{"formula": "Sc2Ti3Ir", "sg": "R-3m", "xc": "SevenNet-0 (machine-learned potential)", "remark": "doubtful: it relaxed to a cell whose proportions differ from the given one's by over 8%", "ΔHf [eV per atom]": -0.4}
{"formula": "cubic TiFeNiAl intermetallic", "sg": "F-43m", "xc": "RPA@PBEsol", "remark": "doubtful: it includes the strain energy of another functional's geometry", "ΔHf [eV per atom]": -0.5}
{"formula": "trigonal InGa5As5Sb", "sg": "P3m1", "xc": "r²SCAN+SOC", "ΔHf [eV per atom]": -0.4}
{"formula": "trigonal NaLiZnSe2 (sodium lithium zinc selenide)", "sg": "P3m1", "xc": "SCAN+rVV10", "ΔHf [eV per atom]": -1.1}
{"formula": "tetragonal ordered Sn0.25Ge0.75", "sg": "I-42d", "xc": "LDA", "ΔHf [eV per atom]": 0.0}
{"formula": "rhombohedral Zr3ON", "sg": "R32", "xc": "r²SCAN", "ΔHf [eV per atom]": -2.0}
{"formula": "monoclinic AuSb (gold antimonide)", "sg": "P21/m", "xc": "HSE06", "remark": "doubtful: it includes the strain energy of another functional's geometry", "ΔHf [eV per atom]": 0.0}
{"formula": "tetragonal LaRu2Sb2 (lanthanum ruthenium antimonide)", "sg": "I4/mmm", "xc": "PET-OMat-S (machine-learned potential)", "ΔHf [eV per atom]": -0.5}
{"formula": "orthorhombic HfZr2MoN4 (hafnium zirconium molybdenum nitride)", "sg": "Pmmm", "xc": "PBEsol", "ΔHf [eV per atom]": -1.6}
{"formula": "trigonal silver gallium sulfide (AgGaS2)", "sg": "P3m1", "xc": "r²SCAN", "ΔHf [eV per atom]": -0.5, "experiment": "AgGaS2 (I-42d): formation enthalpy -302.8 kJ/mol (298 K, EMF)"}
{"formula": "monoclinic Cu2AgAu intermetallic", "sg": "P2/m", "xc": "LDA", "ΔHf [eV per atom]": 0.1}
{"formula": "HgBe2SSe2", "sg": "P3m1", "xc": "r²SCAN+D3(BJ)+SOC", "ΔHf [eV per atom]": -0.7}